Computed values

Task: estimate the HSE06 result for polar orthorhombic (Pca21) Hf0.5Zr0.5O2 with Sc on 6.25% of the cation sites and F on 3.12% of the anion sites (stress-free, one quasi-random Hf15Zr15Sc2O62F2 cell, single domain, axis 1 the long one and 3 along the polarization as counted from fluorite) (remark: not checked against measurements).
Answer: piezoelectric tensor element e33 -1.24 C m⁻², piezoelectric tensor element e31 -1.89 C m⁻², piezoelectric tensor element e32 -1.55 C m⁻², piezoelectric tensor element e15 -0.34 C m⁻² and piezoelectric tensor element e24 0.52 C m⁻²

Task: estimate the LDA result for wurtzite AlN alloyed with B at 16.7% of the cation sites ((0001) film at -2% biaxial strain, one quasi-random Al40B8N48 cell, single domain) (remark: not checked against measurements; linear only in small strains; functionals disagree widely).
Answer: piezoelectric tensor element e33 0.80 C m⁻²

Task: estimate the r2SCAN result for wurtzite AlN alloyed with Lu at 33.3% of the cation sites ((0001) film at -2% biaxial strain, one quasi-random Al32Lu16N48 cell, single domain) (remark: not checked against measurements).
Answer: piezoelectric tensor element e33 1.52 C m⁻², piezoelectric tensor element e31 -0.72 C m⁻², piezoelectric tensor element e15 -0.46 C m⁻² and piezoelectric modulus e31,f of a laterally clamped film -1.46 C m⁻²

Q: What does LDA give for polar orthorhombic (Pca21) HfO2 with Ti on 6.25% of the cation sites ((001) film at -2% biaxial strain, one quasi-random Hf30Ti2O64 cell, single domain, axis 1 the long one and 3 along the polarization as counted from fluorite) (remark: not checked against measurements)?
A: The piezoelectric tensor element e33 is -0.86 C m⁻², the piezoelectric tensor element e31 is -0.86 C m⁻², the piezoelectric tensor element e32 is -1.50 C m⁻², the piezoelectric tensor element e15 is -0.03 C m⁻² and the piezoelectric tensor element e24 is 0.90 C m⁻².

Q: What does r2SCAN+rVV10 give for the polar Pca2₁ phase of ZrO2 with 3.12 cat.% Mg and 3.12 cat.% W (stress-free, one quasi-random Zr30MgWO64 cell, single domain, axis 1 the long one and 3 along the polarization as counted from fluorite) (remark: not checked against measurements)?
A: The piezoelectric tensor element e33 is -1.77 C m⁻², the piezoelectric tensor element e31 is -2.11 C m⁻², the piezoelectric tensor element e32 is -1.99 C m⁻², the piezoelectric tensor element e15 is -0.32 C m⁻² and the piezoelectric tensor element e24 is 0.72 C m⁻².

Q: What does PBEsol give for wurtzite Al0.67Sc0.33N alloyed with Ga at 50% of the cation sites (stress-free, one quasi-random Ga24Sc16Al8N48 cell, single domain) (remark: not checked against measurements)?
A: The piezoelectric tensor element e33 is 1.88 C m⁻², the piezoelectric tensor element e31 is -0.60 C m⁻², the piezoelectric tensor element e15 is -0.26 C m⁻² and the piezoelectric modulus e31,f of a laterally clamped film is -1.65 C m⁻².

Q: What does LDA give for wurtzite ZnO alloyed with Mg at 16.7% of the cation sites ((0001) film at -2% biaxial strain, one quasi-random Zn40Mg8O48 cell, single domain) (remark: not checked against measurements)?
A: The piezoelectric tensor element e33 is 1.12 C m⁻², the piezoelectric tensor element e31 is -0.79 C m⁻², the piezoelectric tensor element e15 is -0.61 C m⁻² and the piezoelectric modulus e31,f of a laterally clamped film is -1.33 C m⁻².

Q: What does r2SCAN give for GaN (wurtzite), Zn content 4.17% and Nb content 2.08% of cation sites (stress-free, one quasi-random Ga45Zn2NbN48 cell, single domain) (remark: not checked against measurements)?
A: The piezoelectric tensor element e33 is 0.75 C m⁻², the piezoelectric tensor element e31 is -0.40 C m⁻², the piezoelectric tensor element e15 is -0.27 C m⁻² and the piezoelectric modulus e31,f of a laterally clamped film is -0.59 C m⁻².

Task: estimate the PBEsol result for the polar Pca2₁ phase of ZrO2 with 6.25 cat.% La and 6.25 cat.% Ta (stress-free, one quasi-random Zr28La2Ta2O64 cell, single domain, axis 1 the long one and 3 along the polarization as counted from fluorite) (remark: not checked against measurements).
Answer: piezoelectric tensor element e33 -1.76 C m⁻², piezoelectric tensor element e31 -1.77 C m⁻², piezoelectric tensor element e32 -1.72 C m⁻², piezoelectric tensor element e15 -0.26 C m⁻² and piezoelectric tensor element e24 0.82 C m⁻²

Q: What does r2SCAN give for ZnO (wurtzite), Na content 8.33% and In content 8.33% of cation sites (stress-free, one quasi-random Zn40Na4In4O48 cell, single domain) (remark: not checked against measurements)?
A: The piezoelectric tensor element e33 is 1.36 C m⁻², the piezoelectric tensor element e31 is -0.62 C m⁻², the piezoelectric tensor element e15 is -0.49 C m⁻² and the piezoelectric modulus e31,f of a laterally clamped film is -1.41 C m⁻².

Q: What does r2SCAN+rVV10 give for GaN (wurtzite), Mg content 25% and Mo content 8.33% of cation sites (stress-free, one quasi-random Ga32Mg12Mo4N48 cell, single domain) (remark: not checked against measurements; the gap is narrow, which makes responses unsure)?
A: The piezoelectric tensor element e33 is 1.06 C m⁻², the piezoelectric tensor element e31 is -0.36 C m⁻², the piezoelectric tensor element e15 is -0.26 C m⁻² and the piezoelectric modulus e31,f of a laterally clamped film is -0.72 C m⁻².

Task: estimate the PBEsol result for polar orthorhombic (Pca21) ZrO2 with Ce on 12.5% of the cation sites, with the dopants filling adjacent cation planes in turn, normal to the polar phase's b axis (stress-free, Zr28Ce4O64 cell, single domain, axis 1 the long one and 3 along the polarization as counted from fluorite) (remark: not checked against measurements).
Answer: piezoelectric tensor element e33 -1.73 C m⁻², piezoelectric tensor element e31 -1.10 C m⁻², piezoelectric tensor element e32 -1.50 C m⁻², piezoelectric tensor element e15 -0.15 C m⁻² and piezoelectric tensor element e24 0.79 C m⁻²

Q: What does LDA give for wurtzite Al0.67Sc0.33N alloyed with Y at 16.7% of the cation sites ((0001) film at -2% biaxial strain, one quasi-random Al24Sc16Y8N48 cell, single domain) (remark: not checked against measurements)?
A: The piezoelectric tensor element e33 is 2.66 C m⁻², the piezoelectric tensor element e31 is -0.87 C m⁻², the piezoelectric tensor element e15 is -0.39 C m⁻² and the piezoelectric modulus e31,f of a laterally clamped film is -2.93 C m⁻².

Task: estimate the r2SCAN result for HfO2 (polar orthorhombic, Pca2_1) co-doped with Y on 3.12% and Gd on 3.12% of cation sites, with charge-compensating vacancies on 1.56% of the O sublattice (stress-free, one quasi-random Hf30YGdO63 cell, single domain, axis 1 the long one and 3 along the polarization as counted from fluorite) (remark: not checked against measurements).
Answer: piezoelectric tensor element e33 -1.27 C m⁻², piezoelectric tensor element e31 -1.65 C m⁻², piezoelectric tensor element e32 -1.44 C m⁻², piezoelectric tensor element e15 -0.27 C m⁻² and piezoelectric tensor element e24 0.58 C m⁻²

Task: estimate the LDA result for wurtzite AlN alloyed with Gd at 33.3% of the cation sites ((0001) film at -1% biaxial strain, one quasi-random Al32Gd16N48 cell, single domain) (remark: not checked against measurements).
Answer: piezoelectric tensor element e33 1.75 C m⁻², piezoelectric tensor element e31 -0.85 C m⁻², piezoelectric tensor element e15 -0.57 C m⁻² and piezoelectric modulus e31,f of a laterally clamped film -1.77 C m⁻²

Q: What does PBEsol give for wurtzite AlN alloyed with Y at 16.7% of the cation sites ((0001) film at 0% biaxial strain, one quasi-random Al40Y8N48 cell, single domain) (remark: not checked against measurements)?
A: The piezoelectric tensor element e33 is 1.91 C m⁻², the piezoelectric tensor element e31 is -0.77 C m⁻², the piezoelectric tensor element e15 is -0.41 C m⁻² and the piezoelectric modulus e31,f of a laterally clamped film is -1.62 C m⁻².

Q: What does r2SCAN give for polar orthorhombic (Pca21) HfO2 with Sc on 12.5% of the cation sites and F on 6.25% of the anion sites (stress-free, one quasi-random Hf28Sc4O60F4 cell, single domain, axis 1 the long one and 3 along the polarization as counted from fluorite) (remark: not checked against measurements)?
A: The piezoelectric tensor element e33 is -1.08 C m⁻², the piezoelectric tensor element e31 is -1.70 C m⁻², the piezoelectric tensor element e32 is -1.38 C m⁻², the piezoelectric tensor element e15 is -0.33 C m⁻² and the piezoelectric tensor element e24 is 0.50 C m⁻².

Task: estimate the r2SCAN+rVV10 result for Pca2₁ ZrO2 with 12.5% Gd on cation sites, compensated by vacancies on 3.12% of O sites ((001) film at 0% biaxial strain, one quasi-random Zr28Gd4O62 cell, single domain, axis 1 the long one and 3 along the polarization as counted from fluorite) (remark: not checked against measurements; a more distorted form of the stress-free polar phase is lower).
Answer: piezoelectric tensor element e33 -1.09 C m⁻², piezoelectric tensor element e31 -0.14 C m⁻², piezoelectric tensor element e32 -1.17 C m⁻², piezoelectric tensor element e15 0.04 C m⁻² and piezoelectric tensor element e24 0.84 C m⁻²

Q: What does LDA give for C-doped polar orthorhombic ZrO2 (Pca2₁) with C on 6.25% of cation sites (stress-free, one quasi-random Zr30C2O64 cell, single domain, axis 1 the long one and 3 along the polarization as counted from fluorite) (remark: not checked against measurements)?
A: The piezoelectric tensor element e33 is -0.95 C m⁻², the piezoelectric tensor element e31 is -0.79 C m⁻², the piezoelectric tensor element e32 is -1.14 C m⁻², the piezoelectric tensor element e15 is -0.09 C m⁻² and the piezoelectric tensor element e24 is 0.63 C m⁻².

Q: What does r2SCAN+rVV10 give for polar orthorhombic (Pca21) ZrO2 with Y on 3.12% of the cation sites, Ga on 3.12% of the cation sites and compensating vacancies on 1.56% of the O sites (stress-free, one quasi-random Zr30YGaO63 cell, single domain, axis 1 the long one and 3 along the polarization as counted from fluorite) (remark: not checked against measurements)?
A: The piezoelectric tensor element e33 is -1.35 C m⁻², the piezoelectric tensor element e31 is -1.12 C m⁻², the piezoelectric tensor element e32 is -1.68 C m⁻², the piezoelectric tensor element e15 is -0.12 C m⁻² and the piezoelectric tensor element e24 is 0.80 C m⁻².

Task: estimate the r2SCAN result for polar orthorhombic (Pca21) Hf0.5Zr0.5O2 with S on 6.25% of the anion sites (stress-free, one quasi-random Hf16Zr16O60S4 cell, single domain, axis 1 the long one and 3 along the polarization as counted from fluorite) (remark: not checked against measurements).
Answer: piezoelectric tensor element e33 -1.55 C m⁻², piezoelectric tensor element e31 -1.34 C m⁻², piezoelectric tensor element e32 -1.55 C m⁻², piezoelectric tensor element e15 -0.14 C m⁻² and piezoelectric tensor element e24 0.71 C m⁻²

Q: What does HSE06 give for wurtzite-phase ZnO in which selenium occupies 4.17% of the anion positions (stress-free, Zn48O46Se2 cell, single domain) (remark: not checked against measurements)?
A: The piezoelectric tensor element e33 is 1.13 C m⁻², the piezoelectric tensor element e31 is -0.52 C m⁻², the piezoelectric tensor element e15 is -0.42 C m⁻² and the piezoelectric modulus e31,f of a laterally clamped film is -1.04 C m⁻².

Q: What does HSE06 give for wurtzite AlN with Mg on 33.3% of the cation sites and V on 16.7% of the cation sites (stress-free, one quasi-random Al24Mg16V8N48 cell, single domain) (remark: not checked against measurements; functionals disagree widely)?
A: The piezoelectric tensor element e33 is 2.06 C m⁻².

Q: What does HSE06 give for wurtzite-phase GaN in which arsenic occupies 8.33% of the anion positions (stress-free, Ga48N44As4 cell, single domain) (remark: not checked against measurements)?
A: The piezoelectric tensor element e33 is 0.73 C m⁻², the piezoelectric tensor element e31 is -0.32 C m⁻², the piezoelectric tensor element e15 is -0.23 C m⁻² and the piezoelectric modulus e31,f of a laterally clamped film is -0.49 C m⁻².

Q: What does r2SCAN+rVV10 give for HfO2 in the polar orthorhombic Pca2_1 phase ((101) film at +3% biaxial strain, single domain, axis 1 the long one and 3 along the polarization as counted from fluorite) (remark: not checked against measurements; functionals disagree widely)?
A: The piezoelectric tensor element e33 is -2.07 C m⁻².

Q: What does LDA give for the polar Pca2₁ phase of Hf0.5Zr0.5O2 with 3.12 cat.% Sc and 3.12 cat.% Ta (stress-free, one quasi-random Hf15Zr15ScTaO64 cell, single domain, axis 1 the long one and 3 along the polarization as counted from fluorite) (remark: not checked against measurements)?
A: The piezoelectric tensor element e33 is -1.60 C m⁻², the piezoelectric tensor element e31 is -1.29 C m⁻², the piezoelectric tensor element e32 is -1.52 C m⁻², the piezoelectric tensor element e15 is -0.19 C m⁻² and the piezoelectric tensor element e24 is 0.74 C m⁻².

Task: estimate the HSE06 result for polar orthorhombic (Pca21) ZrO2 with Co on 9.38% of the cation sites and compensating vacancies on 4.69% of the O sites (stress-free, one quasi-random Zr29Co3O61 cell, single domain, axis 1 the long one and 3 along the polarization as counted from fluorite) (remark: not checked against measurements).
Answer: piezoelectric tensor element e33 -0.63 C m⁻², piezoelectric tensor element e31 -0.85 C m⁻², piezoelectric tensor element e32 -1.08 C m⁻², piezoelectric tensor element e15 -0.12 C m⁻² and piezoelectric tensor element e24 0.54 C m⁻²

Task: estimate the r2SCAN result for Pca2₁ ZrO2 with 6.25% La on cation sites, compensated by vacancies on 1.56% of O sites ((111) film at +2% biaxial strain, one quasi-random Zr30La2O63 cell, single domain, axis 1 the long one and 3 along the polarization as counted from fluorite) (remark: not checked against measurements).
Answer: piezoelectric tensor element e33 -1.83 C m⁻², piezoelectric tensor element e31 -3.54 C m⁻², piezoelectric tensor element e32 -2.73 C m⁻², piezoelectric tensor element e15 -0.52 C m⁻² and piezoelectric tensor element e24 0.69 C m⁻²

Q: What does PBEsol give for AlN (wurtzite), Ca content 8.33% and Hf content 8.33% of cation sites ((0001) film at -3% biaxial strain, one quasi-random Al40Ca4Hf4N48 cell, single domain) (remark: not checked against measurements)?
A: The piezoelectric tensor element e33 is 1.12 C m⁻², the piezoelectric tensor element e31 is -0.77 C m⁻², the piezoelectric tensor element e15 is -0.61 C m⁻² and the piezoelectric modulus e31,f of a laterally clamped film is -1.17 C m⁻².

Q: What does LDA give for polar orthorhombic (Pca21) HfO2 with Y on 6.25% of the cation sites and F on 3.12% of the anion sites (stress-free, one quasi-random Hf30Y2O62F2 cell, single domain, axis 1 the long one and 3 along the polarization as counted from fluorite) (remark: not checked against measurements)?
A: The piezoelectric tensor element e33 is -1.42 C m⁻², the piezoelectric tensor element e31 is -1.21 C m⁻², the piezoelectric tensor element e32 is -1.32 C m⁻², the piezoelectric tensor element e15 is -0.16 C m⁻² and the piezoelectric tensor element e24 is 0.68 C m⁻².

Q: What does r2SCAN+rVV10 give for wurtzite AlN alloyed with B at 4.17% of the cation sites (stress-free, one quasi-random Al46B2N48 cell, single domain) (remark: not checked against measurements)?
A: The piezoelectric tensor element e33 is 1.47 C m⁻², the piezoelectric tensor element e31 is -0.57 C m⁻², the piezoelectric tensor element e15 is -0.27 C m⁻² and the piezoelectric modulus e31,f of a laterally clamped film is -0.98 C m⁻².

Q: What does PBEsol give for wurtzite Ga0.75Sc0.25N alloyed with B at 16.7% of the cation sites (stress-free, one quasi-random Ga28Sc12B8N48 cell, single domain) (remark: not checked against measurements)?
A: The piezoelectric tensor element e33 is 1.51 C m⁻², the piezoelectric tensor element e31 is -0.62 C m⁻², the piezoelectric tensor element e15 is -0.24 C m⁻² and the piezoelectric modulus e31,f of a laterally clamped film is -1.33 C m⁻².